With DFT-r2SCAN, we obtain for RbCuTiSe2S [Cmcm] a reflectivity at 450 nm of 25 %, a reflectivity at 550 nm of 30 %, a reflectivity at 633 nm of 39 % and a reflectivity at 650 nm of 41 %.

Calculations on Ba3Au2Si4 [C2/m] with DFT-r2SCAN yield a reflectivity at 450 nm of 36 %, a reflectivity at 550 nm of 33 %, a reflectivity at 633 nm of 41 % and a reflectivity at 650 nm of 42 %.

Calculations on YInGa2 [P4/mmm] with DFT-r2SCAN yield a reflectivity at 450 nm of 69 %, a reflectivity at 550 nm of 71 %, a reflectivity at 633 nm of 70 % and a reflectivity at 650 nm of 70 %.

Calculations on Ta3Ru2 [P4/mmm] with DFT-r2SCAN yield a reflectivity at 450 nm of 53 %, a reflectivity at 550 nm of 51 %, a reflectivity at 633 nm of 52 % and a reflectivity at 650 nm of 53 %.

Calculations on Ca5Si7 [P-62m] with DFT-r2SCAN yield a reflectivity at 450 nm of 44 %, a reflectivity at 550 nm of 38 %, a reflectivity at 633 nm of 36 % and a reflectivity at 650 nm of 36 %.

With DFT-r2SCAN, we obtain for Rh2Cu5 [C2/c] a reflectivity at 450 nm of 62 %, a reflectivity at 550 nm of 65 %, a reflectivity at 633 nm of 67 % and a reflectivity at 650 nm of 67 %.

Calculations on C15 NpNi2 with DFT-r2SCAN yield a reflectivity at 450 nm of 57 %, a reflectivity at 550 nm of 56 %, a reflectivity at 633 nm of 58 % and a reflectivity at 650 nm of 59 %.

Calculations on ZrInBi [P4/nmm] with r2SCAN+rVV10 yield a reflectivity at 450 nm of 62 %, a reflectivity at 550 nm of 63 %, a reflectivity at 633 nm of 62 % and a reflectivity at 650 nm of 63 %.

Calculations on NbV2Ga2 [P4/mbm] with DFT-r2SCAN yield a reflectivity at 450 nm of 52 %, a reflectivity at 550 nm of 52 %, a reflectivity at 633 nm of 54 % and a reflectivity at 650 nm of 55 %.

Calculations on Lu2Ni2In [P4/mbm] with DFT-r2SCAN yield a reflectivity at 450 nm of 54 %, a reflectivity at 550 nm of 57 %, a reflectivity at 633 nm of 57 % and a reflectivity at 650 nm of 57 %.

With DFT-r2SCAN, we obtain for Sc4AgGa3 [P4/mmm] a reflectivity at 450 nm of 48 %, a reflectivity at 550 nm of 53 %, a reflectivity at 633 nm of 56 % and a reflectivity at 650 nm of 57 %.

Calculations on Ir2SnSi [Pmmn] with DFT-r2SCAN yield a reflectivity at 450 nm of 46 %, a reflectivity at 550 nm of 49 %, a reflectivity at 633 nm of 53 % and a reflectivity at 650 nm of 54 %.

Calculations on YScRuPt [P4mm] with DFT-r2SCAN yield a reflectivity at 450 nm of 41 %, a reflectivity at 550 nm of 50 %, a reflectivity at 633 nm of 59 % and a reflectivity at 650 nm of 61 %.

With DFT-r2SCAN, we obtain for Ca3Cu2Zn9 [Immm] a reflectivity at 450 nm of 61 %, a reflectivity at 550 nm of 72 %, a reflectivity at 633 nm of 74 % and a reflectivity at 650 nm of 75 %.

Calculations on Ba2NiP2 [C2/m] with r2SCAN+rVV10 yield a reflectivity at 450 nm of 31 %, a reflectivity at 550 nm of 36 %, a reflectivity at 633 nm of 35 % and a reflectivity at 650 nm of 36 %.

With DFT-r2SCAN, we obtain for MgAg7Zn5 [Imm2] a reflectivity at 450 nm of 78 %, a reflectivity at 550 nm of 77 %, a reflectivity at 633 nm of 78 % and a reflectivity at 650 nm of 77 %.

With DFT-r2SCAN, we obtain for Ba5LaPd4 [C2/m] a reflectivity at 450 nm of 37 %, a reflectivity at 550 nm of 42 %, a reflectivity at 633 nm of 46 % and a reflectivity at 650 nm of 45 %.

Calculations on ordered Na2ZnSn0.5Ge0.5 [Amm2] with DFT-r2SCAN yield a reflectivity at 450 nm of 57 %, a reflectivity at 550 nm of 54 %, a reflectivity at 633 nm of 50 % and a reflectivity at 650 nm of 49 %.

With DFT-r2SCAN, we obtain for SmFe2Ge2 [I4/mmm] a reflectivity at 450 nm of 41 %, a reflectivity at 550 nm of 44 %, a reflectivity at 633 nm of 50 % and a reflectivity at 650 nm of 51 %.

Calculations on YNiCu2 [R3m] with DFT-r2SCAN yield a reflectivity at 450 nm of 58 %, a reflectivity at 550 nm of 58 %, a reflectivity at 633 nm of 64 % and a reflectivity at 650 nm of 64 %.

Calculations on HfNbMo6 [Amm2] with DFT-r2SCAN yield a reflectivity at 450 nm of 59 %, a reflectivity at 550 nm of 61 %, a reflectivity at 633 nm of 60 % and a reflectivity at 650 nm of 61 %.

With DFT-r2SCAN, we obtain for ScPd6Sn [P4/mmm] a reflectivity at 450 nm of 62 %, a reflectivity at 550 nm of 57 %, a reflectivity at 633 nm of 58 % and a reflectivity at 650 nm of 59 %.

With DFT-r2SCAN, we obtain for Ti4InSbN2 [P-6m2] a reflectivity at 450 nm of 51 %, a reflectivity at 550 nm of 52 %, a reflectivity at 633 nm of 55 % and a reflectivity at 650 nm of 56 %.

Calculations on Sc3NiRu2 [Cmmm] with DFT-r2SCAN yield a reflectivity at 450 nm of 38 %, a reflectivity at 550 nm of 43 %, a reflectivity at 633 nm of 43 % and a reflectivity at 650 nm of 44 %.